Simulation summary

crystal	space group	case	theory	formation energy [eV/atom]
ZnSc3InGa4TiO15	C2	-	r²SCAN	-2.70
Mg(NH2)F	Pmm2, #25	-	r²SCAN	-1.49
Li16Zn8Al16Se39	P1	-	r²SCAN+rVV10	-1.12
ZnAlON	Pmn2_1, #31	-	r²SCAN	-1.65
Be15In2Ge15N32	P1, #1	-	r²SCANh	-0.69
CoNb4S9	Cm	no spin	r²SCAN+rVV10	-0.94
Fe2Ga3	P-3m1, #164	-	r²SCAN	-0.10
Si2O3Cl2	I213	-	r²SCAN+rVV10	-2.47
TiNbN2	P6_3/mmc, #194	-	r²SCAN	-1.60
ordered KGe0.5Si0.5S2	Pmn2_1, #31	-	HSE	-0.89
LiFeSnO4	Pnma, #62	-	r²SCAN+U	-1.88
Co2Ni5Ga4Sb4	C2/m	-	r²SCAN+rVV10	-0.22
NaSr3Th2Cu5Si5	R3m, #160	-	r²SCAN+rVV10	-0.46
CaMgTe2	I-42d	-	HSE06+D3	-1.26
MoAs2	C2/m	-	r²SCAN	-0.27
LiAuIn2	Fm-3m, #225	-	r²SCAN+rVV10	-0.30
SrCa12Bi4Se2Br10	I4/mmm, #139	-	r²SCAN	-1.87
CsHf2B6	Pbcm	-	r²SCAN	-0.55
LiLa2I3	I4/mmm	-	r²SCAN+rVV10	-1.24
AgBi12Ga11O48	Cmmm, #65	-	HSE	-1.08
La16PtIr15O48	P-1, #2	-	r²SCAN	-2.22
LiTlCd2Te4	Pmn21	-	r²SCAN+rVV10	-0.51
Mg3Ni2	P4_132, #213	-	r²SCAN	-0.03
ordered RbFeSn0.5Si2.5O8	P1, #1	-	r²SCAN+U	-2.58
KPt4Cu	P-6m2, #187	-	r²SCAN	-0.15
GeSiO4	P3121	-	HSE	-2.29
GdSn2TaV8O28	Pc, #7	-	r²SCAN	-2.56
LiSiB6	Cmce, #64	-	r²SCAN+rVV10	-0.23
Ta4Sn2GeC2	P-6m2, #187	-	r²SCAN	-0.37
NiIn3	Cm, #8	-	r²SCAN	-0.15
LaOsIrB2	Fdd2, #43	-	r²SCAN	-0.72
Na4BaTi2Si10B2O30	P-1, #2	-	r²SCAN+rVV10	-3.01